Calculated properties

When Cd1 S3 Te2 Zn4 in P1 is calculated with DFT-PBEsol, the formation enthalpy is -0.59 eV per atom.

We ran DFT-r2SCAN on Mg2 S1 Se1 in P-4m2 (ε_[001] = -2.4%, uniaxial) and found that its strain energy is 1.237 meV atom⁻¹ and its axial stress under uniaxial loading (tensile positive) is -0.636 GPa.

We ran DFT-PBEsol on P1 Pt3 Sr1 in P4mm and found that its bulk resistivity at room temperature is 33.7 μΩ-cm.

When CdZn4S4Se in R3m is calculated with PET-OMAD-S (machine-learned potential), the elastic constant C44 is 24.45 GPa, the Poisson's ratio νH in the Hill approximation is 0.317, the isotropic aggregate VP is 4.790 km/s, the speed of sound (shear waves, polycrystal) is 2.478 km/s and the Debye temperature derived from elastic moduli is 300.2 K.

When V3Mo in Cmcm is calculated with DFT-r2SCAN, the lattice parameter a is 6.047 angstrom, the cell parameter along the b axis is 8.474 angstrom, the c is 4.307 angstrom, the ρ is 7.486 g/cc and the average nearest-neighbor distance is 2.560 angstrom.

We ran DFT-r2SCAN on Ge1 Nb1 Si1 V1 in Pmm2 and found that its mean density of states in a window of roughly ±0.2 eV centred on EF is 0.501 states/eV per atom, its average band velocity magnitude at EF is 4.639 10⁵ m/s, its direction-averaged ωp is 4.720 eV and its directionally averaged resistivity–mean free path product is 12.00 10⁻¹⁶ Ω m².

We ran N12 on B2 Nb1 Sc1 in Amm2 and found that its formation enthalpy is -0.75 eV per atom.

When Ru2Ir3Ag in P4/mmm is calculated with DFT-PBEsol (remark: without LO-TO splitting), the highest optical phonon frequency at Γ is 256 1/cm.

When Ag2CaSnCl6 in R3 is calculated with MACE-MPA-0 (machine-learned potential), the elastic constant C44 is 5.61 GPa, the Poisson's ratio νH in the Hill approximation is 0.406, the isotropic aggregate VP is 3.389 km/s, the speed of sound (shear waves, polycrystal) is 1.347 km/s and the Debye temperature derived from elastic moduli is 150.4 K.

We ran DFT-r2SCAN on Au1 Ga2 Mg4 Pt3 in C2 (under biaxial strain of +3% in the (001) plane, other dimensions fixed) and found that its mean density of states in a window of roughly ±0.2 eV centred on EF is 0.301 states/eV per atom, its strain energy is 23.24 meV atom⁻¹ and its average in-plane stress (tensile positive) is 6.452 GPa.

We ran DFT-r2SCAN on Ag2 F7 Na1 Ti1 in Cm and found that its average volume per atom is 13.0 Å³/atom.

When Al2 Cd3 In1 Y6 in Immm is calculated with PET-OMat-S (machine-learned potential), the formation enthalpy is -0.42 eV per atom.